DFT results

CaCoCrVSe6 (P2/c, No. 13)
functional: DFT (r2SCAN)
highest magnetic moment on any atom: 2.87 Bohr magnetons
magnetisation μ0M: 0.00 T
energy gain of the FM state over the most stable alternative spin configuration: -1 meV per magnetic atom

Mn2Co3Ga (R-3m)
functional: DFT (r2SCAN)
highest magnetic moment on any atom: 3.86 Bohr magnetons
magnetisation μ0M: 1.95 T
absolute spin polarisation at the Fermi level: 27 %
energy gain of the FM state over the most stable alternative spin configuration: 16 meV per magnetic atom

Y2CuHfO6 (Pc, No. 7)
functional: DFT (r2SCAN)
highest magnetic moment on any atom: 0.51 Bohr magnetons
magnetisation μ0M: 0.00 T
energy gain of the FM state over the most stable alternative spin configuration: -108 meV per magnetic atom

HfTi3O5 (C2, No. 5)
functional: r2SCAN+U
remark: the magnetic order is undecided
highest magnetic moment on any atom: 1.05 Bohr magnetons
magnetisation μ0M: 0.07 T
absolute spin polarisation at the Fermi level: 36 %

KCu2Cl4F (P-1, No. 2)
functional: r2SCAN+rVV10
highest magnetic moment on any atom: 0.63 Bohr magnetons
magnetisation μ0M: 0.00 T
energy gain of the FM state over the most stable alternative spin configuration: -4 meV per magnetic atom

CoGaGe2 (Cmcm)
functional: DFT (r2SCAN)
highest magnetic moment on any atom: 0.53 Bohr magnetons
magnetisation μ0M: 0.07 T
absolute spin polarisation at the Fermi level: 5 %
energy gain of the FM state over the most stable alternative spin configuration: 4 meV per magnetic atom

TiMn3Co8Si4 (Pm-3m, No. 221)
functional: DFT (r2SCAN)
highest magnetic moment on any atom: 3.17 Bohr magnetons
magnetisation μ0M: 1.12 T
absolute spin polarisation at the Fermi level: 100 %
energy gain of the FM state over the most stable alternative spin configuration: 115 meV per magnetic atom

NaCa3Mn4Te8 (P-3m1, No. 164)
functional: DFT (r2SCAN)
remark: the magnetic order is undecided
highest magnetic moment on any atom: 4.45 Bohr magnetons
magnetisation μ0M: 0.00 T
absolute spin polarisation at the Fermi level: 0.00 %
energy gain of the FM state over the most stable alternative spin configuration: -1.8 meV per magnetic atom

Sc2TiAl (P3m1)
functional: DFT (r2SCAN)
remark: the magnetic order is undecided
highest magnetic moment on any atom: 0.97 Bohr magnetons
magnetisation μ0M: 0.09 T
absolute spin polarisation at the Fermi level: 36 %

CuHfO3 (P-1, No. 2)
functional: DFT (r2SCAN)
highest magnetic moment on any atom: 0.60 Bohr magnetons
magnetisation μ0M: 0.00 T
energy gain of the FM state over the most stable alternative spin configuration: -43 meV per magnetic atom

Eu3Cu2Se4 (Pnnm, No. 58)
functional: DFT (r2SCAN)
highest magnetic moment on any atom: 6.84 Bohr magnetons
magnetisation μ0M: 1.09 T
energy gain of the FM state over the most stable alternative spin configuration: 7 meV per magnetic atom

AlOsO4 (Cmmm, No. 65)
functional: DFT (r2SCAN)
highest magnetic moment on any atom: 1.04 Bohr magnetons
magnetisation μ0M: 0.00 T
absolute spin polarisation at the Fermi level: 0.00 %
energy gain of the FM state over the most stable alternative spin configuration: -42 meV per magnetic atom